First-principles data

Calculations on the reaction AlH3(N(CH3)3)* → AlH2(N(CH3)3)* + H* on Al-terminated RuAl(100) precovered with 2.5 (EtCp) per nm² (slab cell with a surface area of 1.61 nm²) with harmonic transition-state theory on rev-vdW-DF2 (remark: this method missed its lab check on clean surfaces' barriers; the layer rearranges into a higher form than its reference, and a lower one may exist; the search may have missed a lower arrangement of the layer; any barrier to entering the layer is left out; may be too fast, as any rise to the separated fragments isn't counted) yield a log10 of the reactive sticking coefficient at 300 °C, neglecting site blocking by the layer of -4.1.
With r2SCAN ΔSCF, we obtain for a Zn atom (neighbours O at 1.92, 1.97, 1.97 and 2.14 Å; nearest metal Zn at 2.98 Å) in amorphous phase of In-Ga-Zn-O with 3:2:1 cation stoichiometry (undefected host, quenched structure no. 3) (remark: not checked against measurements; a learned potential made the glass) an EB(Zn 2p) − ⟨EB(Zn 2p, defect-free film)⟩ of -0.10 eV.
With LAK on r2SCAN geometries, we obtain for an O atom (bonded to 1 In and 2 Ga; 2.43 Å from the defect) at interstitial H (charge +1; as a hydroxyl; nearest metals Ga at 2.3 Å, Ga at 2.4 Å, In at 2.5 Å, Ga at 3.0 Å and In at 3.0 Å) in a-InGaO (In:Ga = 1:2) (remark: such values missed their lab check; a learned potential made the glass; the sign means little, as η is near 1) a ¹⁷O QCC (C_Q) of -3.00 MHz.
With rev-vdW-DF2, we obtain for AlH2(N(CH3)2)* on Al-terminated NiAl(100) (remark: this method missed its lab check on binding energies) a ΔG_ads (harmonic approximation, 200 °C, 10 Pa) of -1.61 eV, a ΔG_ads (harmonic approximation, 300 °C, 10 Pa) of -1.32 eV and a ΔG_ads (harmonic approximation, 400 °C, 10 Pa) of -1.02 eV.